compound, symmetry, system, theory, result
LiMg intermetallic, P6̄m2, -, OFR2, mean density of states in a window of roughly ±0.2 eV centred on E_F 0.472 states/eV per atom; direction-averaged ω_p 6.916 eV; Drude plasma frequency for light polarized in the basal plane 7.311 eV; Drude ħω_p (c-axis component) 6.049 eV; ⟨ρλ⟩ (orientational average) 9.542 10⁻¹⁶ Ω m²; resistivity–mean free path product in the basal plane 8.497 10⁻¹⁶ Ω m²
SnPtS2Te2, P2/m, "-3.6% uniaxial strain along [100], other dimensions held", optB88-vdW, mean density of states in a window of roughly ±0.2 eV centred on E_F 0.200 states/eV per atom